{"compound": "Si₅C₃", "system": "2D slab", "method": "PET-OMAD-S (machine-learned potential)", "remark": "doubtful: the cell and its end members may not have kept one structure", "ΔE_mix vs. isostructural 2D C and 2D Si [meV atom⁻¹]": 232.4}